Computed values

PBEsol gives a (010)-oriented MgHgZnTe3 surface (Cm, #8) (6.7 Å film) an electron affinity (EA) of 3.65 eV. PBEsol gives Pt substituting for Pd (next to 4 Pd and 8 V) in V2Pd3 (I4/mmm) (1 in 15) a density of states N(E) averaged over approximately EF ± 0.4 eV of 0.953 states/eV per atom. HSE06 gives a Ti atom occupying a Hf lattice site (Ti(Hf)) in HfMoGa6 (P4/mmm, #123) (1 in 4) a density of states N(E) averaged over approximately EF ± 0.4 eV of 0.258 states/eV per atom. rVV10 gives a sheet of In2Ga6Se7S (Cm) (1 layer) an E_form of -0.48 eV/atom. HSE06 predicts that Cu2InAlTe4 (I-42m, #121) has a computed bandgap energy of 1.17 eV. r2SCAN gives a (101)-oriented Co2Pt3Cu surface (P4/mmm, #123) (10.4 Å film) an average nearest-neighbor distance of 2.556 Å, a film thickness t from the outermost nuclear positions of 9.409 Å and a min. internuclear distance of 2.386 Å. PBEsol predicts that a (11-20)-oriented SrMg2Rh surface (R3m, #160) (4.6 Å film) has a work function of 3.15 eV. r2SCAN predicts that the (111) surface of Rb2PdI6 (Fm-3m) (6.4 Å film) has a computed bandgap energy of 0.60 eV. LDA predicts that Cu6ZnO8 (Fm-3m, #225) has a computed bandgap energy of 0.00 eV. PBEsol gives a Ni atom occupying an Al lattice site (Ni(Al)) in β-Mn-type Mo3Al2C (1 in 8) a density of states N(E) averaged over approximately EF ± 0.4 eV of 0.614 states/eV per atom. r2SCAN predicts that a neutral Si vacancy in Mn3Si (Fm-3m) (32-atom cell) (remark: doubtful) has a density of states N(E) averaged over approximately EF ± 0.4 eV of 0.779 states/eV per atom. PBEsol predicts that Hf substituting for Y (18-fold site) in YPd3AuB (P6/mmm) (1 in 6) has a density of states N(E) averaged over approximately EF ± 0.4 eV of 0.409 states/eV per atom. PBEsol gives SnGeSi4 (I-4m2, #119) a c33 of 128.7 GPa, a c44 of 59.89 GPa, a Poisson's ratio from the Hill-averaged bulk and shear moduli of 0.234, a hardness (Vickers, empirical estimate) of 7.564 GPa, a longitudinal acoustic velocity (polycrystalline average) of 6.223 km s⁻¹ and a polycrystalline transverse sound velocity of 3.667 km s⁻¹. evGW0@PBEsol gives delafossite LaCuO2 an absorption edge at α = 10 μm⁻¹ of 4.122 eV, a reflectivity at 589 nm of 13.78 %, a refractive index at 589 nm of 2.181, an extinction coefficient k at 589 nm of 0.000, a refractive index at 193 nm of 1.959 and an extinction coefficient k at 193 nm of 0.583. TM gives Pb3SnS4 (R-3m, #166) (remark: doubtful: the gap is so narrow that the bands may be crossed or inverted) a computed bandgap energy of 0.13 eV. r2SCAN+D3(BJ)-ATM gives an Au atom occupying a Zn lattice site (Au(Zn)) in LiNbO3-type zinc metagermanate (R3c, #161) (1 in 8) a net magnetic moment of the simulation cell (spin only) of 1 Bohr magnetons and a maximum site-projected spin moment of 0.510 Bohr magnetons. r2SCAN predicts that TaNb2Ag6 (R-3m, #166) has a density of states N(E) averaged over approximately EF ± 0.4 eV of 0.364 states/eV per atom and an excess enthalpy over a mechanical mixture of P6/mmm NbAg2 and P6/mmm TaAg2 of 0.176 meV per atom. PBEsol predicts that Hf3Se (Cmcm) has a wavenumber of the lowest-lying optical phonon at the Brillouin zone centre (negative if imaginary) of 70.42 cm⁻¹. r2SCAN predicts that a (001)-oriented zinc diarsenide surface (P4_32_12, #96) (4.8 Å film) has a surface energy of 0.44 J/m^2. GW (G0W0 from r2SCAN) gives Cd5Zn2STe6 (P1, #1) a computed largest energy gap near the Fermi level of 1.522 eV and a computed HOMO-LUMO gap of 1.522 eV. MGGAC gives a slab cut parallel to the (100) plane of PdAu4In (about 9 Å thick (on the ordered crystal's own axes), with Cu for the outermost Au) a computed bandgap energy of 0.00 eV. r2SCAN-L gives a nanosheet of GeSbTe3 (R3m, #160) (3 layers) (remark: doubtful) a work function of 4.88 eV. PBEsol predicts that cesium hexafluoroplatinate(IV) (P-3m1, #164) has a mean atomic volume of 18.4 Å3/atom. PBEsol predicts that Mo4Cr (I4/m, #87) has a wavenumber of the lowest-lying optical phonon at the Brillouin zone centre (negative if imaginary) of 170.0 cm⁻¹.